| Compound | Space group | Functional | Result |
|---|---|---|---|
| monoclinic iridium(V) fluoride | C2/c | r²SCAN+rVV10 | hole effective mass at 3° from the c axis 2.7 m_e; effective hole mass along a direction tilted 3° from the normal to the b–c plane 26 m_e; hole effective mass along the b axis 40 m_e |
| orthorhombic In₄PtRhBa₂ | Amm2 | r2SCAN meta-GGA | mean Ba Bader volume 27.7 Å^3; mean Rh Bader volume 24.5 Å^3; mean Pt Bader volume 27.6 Å^3; mean In Bader volume 26.3 Å^3 |
| Sb3PoO9 | Cmcm | r2SCAN meta-GGA | density-of-states mass of conduction electrons 3.2 m_e; effective density of states in the conduction band at 300 K 1.4e+20 cm⁻³; energy of the next same-spin conduction band above the lowest conduction band 0.02 eV; effective mass of holes 4.8 m_e; hole density-of-states effective mass 4.6 m_e; effective density of states in the valence band at 300 K 2.5e+20 cm⁻³ |
| rhombohedral ScNi₂PbO₆ | R3 | r²SCAN+U | saturation magnetization 0.32 T; spin polarization P at the Fermi energy 100 % |
| rhombohedral Sc₂N | R-3m | r2SCAN meta-GGA | reflectance at 450 nm 29 %; reflectance at 550 nm 30 %; reflectance at 633 nm 39 %; reflectance at 650 nm 42 % |
| triclinic C₉H₁₃CuIN₉S₃ | P-1 | r²SCAN+rVV10 | bulk modulus divided by modulus of rigidity 2.45; speed of sound (longitudinal) 2.99 km/s; transverse sound velocity 1.54 km/s; mean sound velocity vm 1.72 km/s; Debye temperature 227 K; minimum phonon thermal conductivity 0.66 W/m-K |
| Ca2Pd6Te | C2/m | r2SCAN meta-GGA | electronic density of states at the Fermi level N(EF) 0.53 per eV per atom |
| rhombohedral Pb₃As₂Te₂S₄ | R-3m | r²SCAN+rVV10 | heat of formation -0.36 eV atom⁻¹ |